gaseous AlH(SiH3), name: hydrido(silyl)aluminium
functional: binary-encounter-Bethe (BEB) theory on G0W0 levels//ωB97X-D3(BJ)
remark: not checked against measurements
total electron-impact ionization cross section at 8 eV: 0.0623 Å²
total electron-impact ionization cross section at 10 eV: 0.519 Å²
total electron-impact ionization cross section at 12 eV: 1.27 Å²
total electron-impact ionization cross section at 15 eV: 2.95 Å²
total electron-impact ionization cross section at 20 eV: 5.49 Å²
total electron-impact ionization cross section at 30 eV: 8.24 Å²

gaseous InCpMe, name: (cyclopentadienyl)(methyl)indium
functional: binary-encounter-Bethe (BEB) theory on G0W0 levels//ωB97X-D3(BJ)
remark: not checked against measurements
total electron-impact ionization cross section at 8 eV: 0.234 Å²
total electron-impact ionization cross section at 10 eV: 1.19 Å²
total electron-impact ionization cross section at 12 eV: 2.49 Å²
total electron-impact ionization cross section at 15 eV: 4.89 Å²
total electron-impact ionization cross section at 20 eV: 9.23 Å²
total electron-impact ionization cross section at 30 eV: 15.3 Å²

gaseous In(NHMe), name: (methylamido)indium
functional: binary-encounter-Bethe (BEB) theory on Hartree-Fock orbitals with an ωB97M-V threshold
remark: not checked against measurements
total electron-impact ionization cross section at 8 eV: 0.0216 Å²
total electron-impact ionization cross section at 10 eV: 0.904 Å²
total electron-impact ionization cross section at 12 eV: 1.79 Å²

gaseous VMe2, name: dimethylvanadium
functional: binary-encounter-Bethe (BEB) theory on G0W0 levels//ωB97X-D3(BJ)
remark: not checked against measurements
total electron-impact ionization cross section at 8 eV: 0.00859 Å²
total electron-impact ionization cross section at 10 eV: 0.441 Å²
total electron-impact ionization cross section at 12 eV: 1.22 Å²
total electron-impact ionization cross section at 15 eV: 2.78 Å²
total electron-impact ionization cross section at 20 eV: 5.43 Å²
total electron-impact ionization cross section at 30 eV: 8.87 Å²

gaseous W(CO)2(N2), name: dicarbonyl(dinitrogen)tungsten
functional: binary-encounter-Bethe (BEB) theory on G0W0 levels//ωB97X-D3(BJ)
remark: not checked against measurements
total electron-impact ionization cross section at 8 eV: 0.233 Å²
total electron-impact ionization cross section at 10 eV: 1.48 Å²
total electron-impact ionization cross section at 12 eV: 2.61 Å²
total electron-impact ionization cross section at 15 eV: 4.14 Å²
total electron-impact ionization cross section at 20 eV: 7.51 Å²
total electron-impact ionization cross section at 30 eV: 12.2 Å²

gaseous Ni(PMe3), name: (trimethylphosphine)nickel
functional: binary-encounter-Bethe (BEB) theory on Hartree-Fock orbitals with an ωB97M-V threshold
remark: not checked against measurements; its ionization threshold is unsure; a ground state's spin is unsure
total electron-impact ionization cross section at 8 eV: 1.36 Å²
total electron-impact ionization cross section at 10 eV: 2.27 Å²
total electron-impact ionization cross section at 12 eV: 3.00 Å²
total electron-impact ionization cross section at 15 eV: 4.29 Å²
total electron-impact ionization cross section at 20 eV: 7.24 Å²
total electron-impact ionization cross section at 30 eV: 11.9 Å²

gaseous Mn(EtCp)2, name: bis(ethylcyclopentadienyl)manganese
functional: binary-encounter-Bethe (BEB) theory on G0W0 levels//ωB97X-D3(BJ)
remark: not checked against measurements; a ground state's spin is unsure
total electron-impact ionization cross section at 8 eV: 0.337 Å²
total electron-impact ionization cross section at 10 eV: 1.68 Å²
total electron-impact ionization cross section at 12 eV: 3.36 Å²
total electron-impact ionization cross section at 15 eV: 7.74 Å²
total electron-impact ionization cross section at 20 eV: 16.4 Å²
total electron-impact ionization cross section at 30 eV: 28.9 Å²

gaseous V(OH)(OEt)3, name: triethoxo(hydroxo)vanadium
functional: binary-encounter-Bethe (BEB) theory on Hartree-Fock orbitals with an ωB97M-V threshold
remark: not checked against measurements
total electron-impact ionization cross section at 8 eV: 0.0100 Å²
total electron-impact ionization cross section at 10 eV: 0.147 Å²
total electron-impact ionization cross section at 12 eV: 0.292 Å²
total electron-impact ionization cross section at 15 eV: 1.70 Å²
total electron-impact ionization cross section at 20 eV: 6.35 Å²
total electron-impact ionization cross section at 30 eV: 14.3 Å²

gaseous NiF(iPr-amd), name: (N,N'-diisopropylacetamidinato)fluoronickel
functional: binary-encounter-Bethe (BEB) theory on Hartree-Fock orbitals with an ωB97M-V threshold
remark: not checked against measurements
total electron-impact ionization cross section at 8 eV: 0.0223 Å²
total electron-impact ionization cross section at 10 eV: 0.385 Å²
total electron-impact ionization cross section at 12 eV: 0.761 Å²
total electron-impact ionization cross section at 15 eV: 2.27 Å²
total electron-impact ionization cross section at 20 eV: 7.32 Å²
total electron-impact ionization cross section at 30 eV: 15.6 Å²

gaseous Se(NMe2), name: (dimethylamido)selenium
functional: binary-encounter-Bethe (BEB) theory on G0W0 levels//ωB97X-D3(BJ)
remark: not checked against measurements
total electron-impact ionization cross section at 8 eV: 0.00680 Å²
total electron-impact ionization cross section at 10 eV: 0.686 Å²
total electron-impact ionization cross section at 12 eV: 1.62 Å²
total electron-impact ionization cross section at 15 eV: 3.09 Å²
total electron-impact ionization cross section at 20 eV: 5.89 Å²
total electron-impact ionization cross section at 30 eV: 9.81 Å²

gaseous CoCp(N2), name: (cyclopentadienyl)(dinitrogen)cobalt
functional: binary-encounter-Bethe (BEB) theory on G0W0 levels//ωB97X-D3(BJ)
remark: not checked against measurements
total electron-impact ionization cross section at 8 eV: 0.157 Å²
total electron-impact ionization cross section at 10 eV: 0.901 Å²
total electron-impact ionization cross section at 12 eV: 1.79 Å²
total electron-impact ionization cross section at 15 eV: 3.56 Å²
total electron-impact ionization cross section at 20 eV: 7.08 Å²
total electron-impact ionization cross section at 30 eV: 12.7 Å²

gaseous PdMe, name: methylpalladium
functional: binary-encounter-Bethe (BEB) theory on G0W0 levels//ωB97X-D3(BJ)
remark: not checked against measurements
total electron-impact ionization cross section at 8 eV: 0.0212 Å²
total electron-impact ionization cross section at 10 eV: 0.505 Å²
total electron-impact ionization cross section at 12 eV: 1.50 Å²
total electron-impact ionization cross section at 15 eV: 3.11 Å²
total electron-impact ionization cross section at 20 eV: 5.52 Å²
total electron-impact ionization cross section at 30 eV: 8.52 Å²

gaseous HfF, name: hafnium monofluoride
functional: binary-encounter-Bethe (BEB) theory on G0W0 levels//ωB97X-D3(BJ)
remark: not checked against measurements
total electron-impact ionization cross section at 8 eV: 0.428 Å²
total electron-impact ionization cross section at 10 eV: 1.62 Å²
total electron-impact ionization cross section at 12 eV: 2.61 Å²
total electron-impact ionization cross section at 15 eV: 3.69 Å²
total electron-impact ionization cross section at 20 eV: 5.14 Å²
total electron-impact ionization cross section at 30 eV: 6.57 Å²

gaseous BiPh, name: phenylbismuth
functional: binary-encounter-Bethe (BEB) theory on G0W0 levels//ωB97X-D3(BJ)
remark: not checked against measurements
total electron-impact ionization cross section at 8 eV: 0.0796 Å²
total electron-impact ionization cross section at 10 eV: 1.13 Å²
total electron-impact ionization cross section at 12 eV: 2.81 Å²
total electron-impact ionization cross section at 15 eV: 5.44 Å²
total electron-impact ionization cross section at 20 eV: 9.66 Å²
total electron-impact ionization cross section at 30 eV: 15.3 Å²

gaseous IrH(chd), name: (1,3-cyclohexadiene)hydridoiridium
functional: binary-encounter-Bethe (BEB) theory on G0W0 levels//ωB97X-D3(BJ)
remark: not checked against measurements
total electron-impact ionization cross section at 8 eV: 0.0428 Å²
total electron-impact ionization cross section at 10 eV: 1.09 Å²
total electron-impact ionization cross section at 12 eV: 2.70 Å²
total electron-impact ionization cross section at 15 eV: 5.76 Å²
total electron-impact ionization cross section at 20 eV: 10.9 Å²
total electron-impact ionization cross section at 30 eV: 18.0 Å²

gaseous Ru(EtCp)2, name: bis(ethylcyclopentadienyl)ruthenium
functional: binary-encounter-Bethe (BEB) theory on Hartree-Fock orbitals with an ωB97M-V threshold
remark: not checked against measurements
total electron-impact ionization cross section at 8 eV: 0.354 Å²
total electron-impact ionization cross section at 10 eV: 1.73 Å²
total electron-impact ionization cross section at 12 eV: 3.77 Å²

gaseous Ru(C4H6)(CO), name: (butadiene)(carbonyl)ruthenium
functional: binary-encounter-Bethe (BEB) theory on Hartree-Fock orbitals with an ωB97M-V threshold
remark: not checked against measurements
total electron-impact ionization cross section at 8 eV: 0.0623 Å²

gaseous As(NEt2)2(OH), name: bis(diethylamino)(hydroxy)arsine
functional: binary-encounter-Bethe (BEB) theory on G0W0 levels//ωB97X-D3(BJ)
remark: not checked against measurements
total electron-impact ionization cross section at 8 eV: 0.00773 Å²
total electron-impact ionization cross section at 10 eV: 0.581 Å²
total electron-impact ionization cross section at 12 eV: 1.56 Å²
total electron-impact ionization cross section at 15 eV: 4.87 Å²
total electron-impact ionization cross section at 20 eV: 12.4 Å²
total electron-impact ionization cross section at 30 eV: 23.6 Å²

gaseous In(NH2)(NHtBu)2, name: amidobis(tert-butylamido)indium
functional: binary-encounter-Bethe (BEB) theory on Hartree-Fock orbitals with an ωB97M-V threshold
remark: not checked against measurements
total electron-impact ionization cross section at 8 eV: 0.0186 Å²
total electron-impact ionization cross section at 10 eV: 0.443 Å²
total electron-impact ionization cross section at 12 eV: 1.24 Å²
total electron-impact ionization cross section at 15 eV: 3.72 Å²
total electron-impact ionization cross section at 20 eV: 10.4 Å²
total electron-impact ionization cross section at 30 eV: 20.5 Å²

gaseous FeH(CO)3, name: tricarbonylhydridoiron
functional: binary-encounter-Bethe (BEB) theory on G0W0 levels//ωB97X-D3(BJ)
remark: not checked against measurements
total electron-impact ionization cross section at 8 eV: 0.00369 Å²
total electron-impact ionization cross section at 10 eV: 0.296 Å²
total electron-impact ionization cross section at 12 eV: 0.842 Å²
total electron-impact ionization cross section at 15 eV: 1.66 Å²
total electron-impact ionization cross section at 20 eV: 3.90 Å²
total electron-impact ionization cross section at 30 eV: 7.95 Å²

gaseous La(OH), name: hydroxolanthanum
functional: binary-encounter-Bethe (BEB) theory on G0W0 levels//ωB97X-D3(BJ)
remark: not checked against measurements
total electron-impact ionization cross section at 8 eV: 3.07 Å²
total electron-impact ionization cross section at 10 eV: 4.76 Å²
total electron-impact ionization cross section at 12 eV: 5.94 Å²
total electron-impact ionization cross section at 15 eV: 7.36 Å²
total electron-impact ionization cross section at 20 eV: 8.80 Å²
total electron-impact ionization cross section at 30 eV: 9.95 Å²

gaseous Cr(C6H6)(CO)2, name: (benzene)dicarbonylchromium
functional: binary-encounter-Bethe (BEB) theory on Hartree-Fock orbitals with an ωB97M-V threshold
remark: not checked against measurements; a ground state's spin is unsure
total electron-impact ionization cross section at 8 eV: 0.497 Å²
total electron-impact ionization cross section at 10 eV: 1.13 Å²
total electron-impact ionization cross section at 12 eV: 1.90 Å²
total electron-impact ionization cross section at 15 eV: 3.37 Å²
total electron-impact ionization cross section at 20 eV: 6.83 Å²
total electron-impact ionization cross section at 30 eV: 13.1 Å²

gaseous Sc(NMe2)2(OH), name: bis(dimethylamido)(hydroxo)scandium
functional: binary-encounter-Bethe (BEB) theory on G0W0 levels//ωB97X-D3(BJ)
remark: not checked against measurements
total electron-impact ionization cross section at 8 eV: 0.00843 Å²
total electron-impact ionization cross section at 10 eV: 0.753 Å²
total electron-impact ionization cross section at 12 eV: 1.84 Å²
total electron-impact ionization cross section at 15 eV: 4.27 Å²
total electron-impact ionization cross section at 20 eV: 9.51 Å²
total electron-impact ionization cross section at 30 eV: 16.8 Å²

gaseous RhCp(NH3), name: ammine(cyclopentadienyl)rhodium
functional: binary-encounter-Bethe (BEB) theory on G0W0 levels//ωB97X-D3(BJ)
remark: not checked against measurements
total electron-impact ionization cross section at 8 eV: 1.05 Å²
total electron-impact ionization cross section at 10 eV: 2.97 Å²
total electron-impact ionization cross section at 12 eV: 4.90 Å²
total electron-impact ionization cross section at 15 eV: 8.20 Å²
total electron-impact ionization cross section at 20 eV: 13.2 Å²
total electron-impact ionization cross section at 30 eV: 20.1 Å²

gaseous Rh(Me-amd)(CO), name: carbonyl(N,N'-dimethylacetamidinato)rhodium
functional: binary-encounter-Bethe (BEB) theory on G0W0 levels//ωB97X-D3(BJ)
remark: not checked against measurements
total electron-impact ionization cross section at 8 eV: 0.270 Å²
total electron-impact ionization cross section at 10 eV: 1.47 Å²
total electron-impact ionization cross section at 12 eV: 2.98 Å²
total electron-impact ionization cross section at 15 eV: 5.55 Å²
total electron-impact ionization cross section at 20 eV: 11.0 Å²
total electron-impact ionization cross section at 30 eV: 18.8 Å²

gaseous Co(OH), name: hydroxocobalt
functional: binary-encounter-Bethe (BEB) theory on G0W0 levels//ωB97X-D3(BJ)
remark: not checked against measurements; spin-contaminated
total electron-impact ionization cross section at 8 eV: 0.0296 Å²
total electron-impact ionization cross section at 10 eV: 0.219 Å²
total electron-impact ionization cross section at 12 eV: 0.639 Å²
total electron-impact ionization cross section at 15 eV: 1.43 Å²
total electron-impact ionization cross section at 20 eV: 2.67 Å²
total electron-impact ionization cross section at 30 eV: 4.29 Å²

gaseous WI2, name: tungsten diiodide
functional: binary-encounter-Bethe (BEB) theory on G0W0 levels//ωB97X-D3(BJ)
remark: not checked against measurements
total electron-impact ionization cross section at 8 eV: 0.0302 Å²
total electron-impact ionization cross section at 10 eV: 0.538 Å²
total electron-impact ionization cross section at 12 eV: 2.61 Å²
total electron-impact ionization cross section at 15 eV: 6.20 Å²
total electron-impact ionization cross section at 20 eV: 10.5 Å²
total electron-impact ionization cross section at 30 eV: 15.2 Å²